DFT results

compound & symmetry & system & method & remark & result \\
\hline
CH₃CHCHC* → CH₂CHCHC* + H* on Ir(211) & - & - & optB88-vdW//rev-vdW-DF2 & the same calculation in rev-vdW-DF2 missed its lab check & forward activation barrier from the adsorbed reactant 0.58 eV \\
gaseous NbCl4(NCO) & - & name: tetrachloro(isocyanato)niobium & ωB97X-D3(BJ) & - & ∠(Cl–Nb–N)_max 179 degrees \\
amorphous In-Ga-Zn-O (In:Ga:Zn = 5:1:3) & - & In atom (neighbours O at 2.06, 2.09, 2.13, 2.19 and 2.34 Å; nearest metal Zn at 3.13 Å; 4.54 Å from the defect) at an O vacancy (charge +1; the missing O was bonded to 2 In and 2 Zn; nearest metals Zn at 2.0 Å, Zn at 2.0 Å, In at 2.5 Å, In at 2.7 Å and Zn at 2.8 Å) & r2SCAN meta-GGA & a learned potential made the glass; it may ionize in a larger cell; this form is never the stable one in HSE06 & s-like net spin within the atom's PAW radius 0.004 electrons; p contribution to the atom's net spin in its projector augmented-wave (PAW) sphere 0.001 electrons; n_d↑ − n_d↓ in the atom's PAW sphere 0.001 electrons \\
alpha-Al2O3 & R-3c & C on Al's site next to interstitial O, charge -3, atom: O with 1 C at 1.25 Å and 2 Al at 1.93 to 2.02 Å, part of the defect & r²SCAN ΔSCF & such values missed their lab check & O 1s XPS chemical shift relative to the defect-free host -0.62 eV; initial-state O 1s binding-energy shift with respect to the pristine crystal -0.71 eV; ΔE_B(O 1s) due to final-state effects (vs. the pristine host) 0.09 eV \\
amorphous HfO₂ surface bearing 6.7 OH groups per nm² & - & tricarbonyl(trimethylenemethane)ruthenium adsorbed on a full inhibitor layer of bis(dimethylamino)dimethylsilane (bound by SiMe2(NMe2)2 + H* → SiC4H12N* + C2H7N; 1.7 per nm²), less one molecule per cell,, in-plane cell area 1.19 nm² & transition-state theory on ωB97M-V//r²SCAN+rVV10 & not checked against measurements; one patch of a glass that a learned potential made; with estimated vibrations & Arrhenius desorption activation energy of the intact molecule at 250 °C 0.95 eV; log10 of the molecular desorption rate constant in s⁻¹ at 150 °C 5.8; log10 of the molecular desorption rate constant in s⁻¹ at 250 °C 7.9; log10 of the molecular desorption rate constant in s⁻¹ at 350 °C 9.4 \\
a-HfO₂-coated a-InGaZn₄O₇ & - & O atom (bonded to 1 Ga at 1.85 Å, 1 Zn at 1.96 Å and 1 In at 2.17 Å; 2.3 Å into the amorphous InGaZn4O7 from the interface) in a stack & r²SCAN ΔSCF on HSE06 geometries & atoms' shifts narrowly missed their lab check; one small model of the interface & O 1s XPS peak shift towards higher binding energy from the average position inside the amorphous InGaZn₄O₇ 0.04 eV \\
Y–Cd pair (neutral atoms, isolated) & - & lowest-energy state found, separate α and β spatial orbitals & scalar-relativistic ωB97M-V & unlike r2SCAN's & N_α − N_β at R = 0.4 Å 1; N_α − N_β at R = 0.6 Å 3; N_α − N_β at R = 0.8 Å 1; N_α − N_β at R = 0.9 Å 1; N_α − N_β at R = 2.4 Å 1; N_α − N_β at R = 2.6 Å 1 \\
AlN, layered hexagonal, buckling suppressed by constraint, cation-site dopants Zn (8.33%) and Si (8.33%) & - & in-plane lattice fixed to that of wurtzite (0001) at 0% biaxial strain, one Al₄₀Zn₄Si₄N₄₈ special quasirandom structure & r²SCAN+rVV10 & not checked against measurements & a 3.101 Å; c 4.468 Å \\
the reaction Sc(Cp)* → Sc(cyclo[CCHCHCHCH])* + H* on Sc/Si-terminated ScSi(010) (axes c < a < b) & - & - & r²SCAN+rVV10//rev-vdW-DF2 & the same calculation in rev-vdW-DF2 missed its lab check; the program warned about an electronic state & forward activation barrier from the adsorbed reactant 0.93 eV \\
single Cu atom adsorbed on Ru(0001) & - & unreacted with the surface & r²SCAN+rVV10 & this method missed its lab check; the program warned about an electronic state & E_b = E_slab + E_atom − E_slab+atom 3.64 eV \\
Si₂Ti & Cmcm & oxygen trapped by the silicon vacancy, energetically most favorable Si site, O adjacent to 1 Si and 2 Ti & r2SCAN meta-GGA & - & minimum O-Si distance 1.72 Å; minimum O-Ti distance 2.06 Å; O offset from the closest perfect-lattice Si position (a vacancy) 0.84 Å \\
gas-phase reaction Se(SiH3)Cl → SeCl + SiH3 & - & - & CCSD(T)//PBE0-D3(BJ) & - & BDE at 298 K 294.7 kJ mol⁻¹ \\
amorphous In-Ga-Zn-O (In:Ga:Zn = 1:3:6) & - & O atom (neighbours Ga at 1.78 Å (which has 4 O), Zn at 1.91 Å (4 O), In at 2.08 Å (6 O)), pristine, quenched model 2, 1 eV broadening, energies calibrated against the measured ZnO peak & r²SCAN with a full core hole & such values missed their lab check; a learned potential made the glass & X-ray absorption onset E_onset at the O K edge (0.25 Mb criterion) 532.06 eV; E_centroid (O K-edge XAS, 528–548 eV) 538.74 eV; oxygen K-edge absorption peak energy (1st of 2 peaks) 533.8 eV; position of the 2nd of 2 oxygen K-edge absorption peaks 541.0 eV \\
initially bare Si0.5Ge0.5(100), with buckled dimers (p(2×2)), after adsorbing 13.1 F per nm² & - & reaction 1/2 F2(g) → F(surface), 1.23 nm² slab cell & (RPA+rSE)@PBEsol//r²SCAN+rVV10 & r2SCAN+rVV10 missed its lab check on metals; a rebuilt layer, which a real surface needn't reach; one random arrangement of the alloy & mean reaction energy between zero coverage and this coverage -4.33 eV \\
Be_Al substitutional defect at the 180° DW on (101̄0) in wz-AlN & - & IDB* zigzag inversion boundary, net charge -1 on the defect, defect density on the wall 1 per 93 Å², wall moving as a whole flat front & LDA on r²SCAN+rVV10 geometries & not checked against measurements & domain-wall propagation barrier in the absence of the defect, at equal wall area 2.976 eV \\
Ge & Fd3̄m & ordered Si-for-Ge substitution (1 per 2 Ge sites), GeSi (F4̄3m), uncharged cell, pure shear stress on (111) along [112̄], other stresses zero & r2SCAN meta-GGA & - & ε_⊥ (normal to the slip plane) at shear strain γ = 21% 0.2 %; ε_⊥ (normal to the slip plane) at shear strain γ = 24.5% 0.1 %; ε_⊥ (normal to the slip plane) at shear strain γ = 28% 0.0 %; ε_⊥ (normal to the slip plane) at shear strain γ = 31.5% -0.3 %; ε_⊥ (normal to the slip plane) at shear strain γ = 35% -0.7 %; ε_⊥ (normal to the slip plane) at shear strain γ = 38.5% -1.0 % \\
the aqueous cleavage of the Si-O bond of Si(OSi(OH)3)2(OH)-OSi(OH)3 (a cluster model of SiO2) by OH⁻ & - & 3 further explicit waters, etchant at 1 mol/L, associative path & ωB97M-V/C-PCM//B3LYP-D4 & this method missed its lab check; the change with temperature is unreliable & lg(k/s⁻¹) per bond from Eyring theory at 80 °C and c(etchant) = 1 mol/L 3.5 \\
amorphous In-Ga-Zn-O (In:Ga:Zn = 10:1:1) & - & O atom (bonded to 3 In; 3.22 Å from the defect) at interstitial H (charge +1; as a hydroxyl; nearest metals In at 2.5 Å, In at 2.7 Å, Ga at 2.7 Å, In at 2.8 Å and In at 2.9 Å) & HSE06 on r²SCAN geometries & such values missed their lab check; a learned potential made the glass; includes a lasting rearrangement of the glass & ¹⁷O quadrupole coupling constant (C_Q) 4.65 MHz \\
alpha-Ti & - & Re-vacancy complex (Re_Ti–V_Ti), lowest-energy structure on the migration pathway & RPBE & a rival form or path lies close; the same calculation in PBEsol missed its lab check & relaxation volume -11.7 Å^3 \\
wurtzite AlN & - & Au at an interstitial site (Auᵢ), lowest-energy structure on the migration pathway & r2SCAN meta-GGA & not checked against measurements & minimum principal component of the elastic dipole tensor, charge state +1, Fermi level at the valence band maximum (positive for expansion) 16.6 eV; middle principal elastic dipole moment at charge +1, Fermi level at VBM (sign convention: positive expands the crystal) 20.5 eV; P_1 in the +1 charge state for E_F = E_v (elastic dipole principal values ordered P_1 ≥ P_2 ≥ P_3, positive for dilatation of the crystal) 40.2 eV \\
Ruddlesden-Popper Sr4Ti3O10 with 2 Al for Ti and 1 O vacancy in 2 formula units & - & lowest arrangement found, stress-free, space group Amm2, the ideal Ruddlesden-Popper cell's axes a ≤ b, single domain at 0 K and fixed strain & r²SCAN+rVV10 with PBEsol's Born charges and ε∞ & this method missed its lab check & dielectric constant along b between fields of ±1 MV/cm 44.7; field-induced polarization along b at 1 MV/cm 3.87 μC/cm²; energy storage density at 1 MV/cm along b 1.91 J/cm³ \\
reaction Al(CH3)* → Al* + CH3* on Al-terminated Al3Ti(110) & - & - & rev-vdW-DF2 & - & TS Al···C distance (bond cleavage) 2.65 Å; magnitude of the TS imaginary frequency with the slab atoms held fixed 110 cm-1; net Bader charge of the adsorbate at the transition state -0.71 e; change in forward activation energy on including zero-point energy -0.03 eV \\
Ga₂O₃ (amorphous) & - & O atom (bonded to 3 Ga; 2.94 Å from the defect) at an O vacancy (charge 0; the missing O was bonded to 3 Ga; nearest metals Ga at 1.5 Å, Ga at 1.7 Å, Ga at 2.2 Å, Ga at 3.3 Å and Ga at 3.5 Å) & HSE06 on r²SCAN geometries & such values missed their lab check; a learned potential made the glass & ¹⁷O quadrupole coupling constant (C_Q) 5.28 MHz \\
CO on Rh(111) & - & slab cell with a surface area of 1.01 nm² & optB88-vdW//rev-vdW-DF2 & lies above a mixture of thinner and denser layers in rev-vdW-DF2 & coverage-averaged adsorption energy at 13.9/nm², per adsorbate, negative when stable -1.53 eV \\